Simulation summary

Interstitial O next to a vacancy of Al in CuAl2 [I4/mcm] was studied in PBEsol + defect scattering theory (remark: not checked against measurements), where its residual resistivity in the dilute limit (averaged over directions) equals 12.0 μΩ cm per at.%.